When N<sub>2</sub>O on the 0.5 ML threefold-O (2×1) precovered W(110) surface (coverage 0.88 per nm², intact) is calculated with rev-vdW-DF2 (remark: at best metastable, as a reacted form is lower in r2SCAN+rVV10), the shortest N(adsorbate)-W(surface) bond length is 2.05 Å.